DFT-r2SCAN predicts that the (100) facet of intermetallic TiPtPdAu [I-4m2] (film 7.9 angstroms in thickness) has a work function Φ of 4.70 eV.